Simulation summary

HSE06-D3(BJ)//r2SCAN+rVV10 run on bulk CoF2 (P42/mnm), etch reaction CoF2(s) + HCl(g) → CoFCl(g) + HF(g) (remark: only r2SCAN+rVV10 has a lab check's verdict) finished: overall reaction energy per atom removed = 2.53 eV
HISS run on O vacancy adjacent to the Si(001)/SiO2 interface in model 3, 5.7 Å into the amorphous SiO2 from interface 1, total charge +1, reaction: Si-H-Si → Si-Si + H on a nearby anion (remark: one path at one site in one model; not checked against measurements) finished: forward barrier = 2.76 eV, reverse barrier = 1.88 eV, reaction energy (final less initial state) = 0.88 eV
rev-vdW-DF2 run on β-Si3N4(0001) with 6.0 NH2/nm² and 6.0 NH/nm², band of the Si-N stretch of NH2 bonded to Si (2 modes per cell) at the reacting site before the step N-H* + SiMe2(NMe2)2 → N-SiMe(NMe2)2* + CH4, 1.5 nm² surface cell (remark: such values missed their lab check in r2SCAN+rVV10) finished: harmonic wavenumber (intensity-weighted mean) = 811 cm-1
LAK on r2SCAN geometries run on amorphous In-Ga-Zn oxide (In:Ga:Zn = 2:1:3), O atom (neighbours Zn at 1.96 Å (which has 3 O), Zn at 2.01 Å (4 O), In at 2.21 Å (5 O), In at 2.23 Å (5 O); 3.14 Å from the defect) at an O vacancy with one H 3.5 Å away (charge 0; as H on metal; the missing O was bonded to 1 Ga and 3 Zn; the metals nearest to the vacant site are Zn at 1.6 Å, Zn at 2.0 Å, Zn at 2.0 Å, Zn at 2.2 Å and Zn at 3.2 Å) (remark: a learned potential made the glass; this form is never the stable one in HSE06) finished: net s spin on the atom (in its PAW sphere) = 0.005 electrons, net p spin on the atom (in its PAW sphere) = 0.049 electrons